Calculations on the sodium lithium zinc selenide NaLiZnSe2 (P3m1) with r²SCAN yield a bulk modulus of 37 GPa.